First-principles data

r2SCAN on HSE06 geometries run on diamond cubic Si (space group #227), Al_Si-Au_Si complex, charge -1, spin 1/2, about Cs symmetry, nucleus: Si with 4 Si at 2.35 to 2.37 Å, 2.36 Å from the atom with the most spin, mean of 2 alike finished: net spin on the atom (in its Voronoi cell) = 0.034 electrons